DFT results

| Formula | Symmetry | Theory | Result |
|---|---|---|---|
| α-AlCe3 | - | r2SCAN meta-GGA | interband ε2 (3 eV) 16; interband ε2 (5 eV) 5.5 |
| Pt5MnAs | P4/mmm | r2SCAN meta-GGA | interband ε2 (3 eV) 15; interband ε2 (5 eV) 6.9 |
| Ga5Ni2Sr | Immm | r2SCAN meta-GGA | interband ε2 (3 eV) 13; interband ε2 (5 eV) 7.4 |
| CuZrHfGe4 | Cmcm | r2SCAN meta-GGA | interband ε2 (0.5 eV) 38; interband ε2 (0.75 eV) 38; interband ε2 (1 eV) 44; interband ε2 (1.25 eV) 34; interband ε2 (1.5 eV) 31; interband ε2 (2 eV) 27 |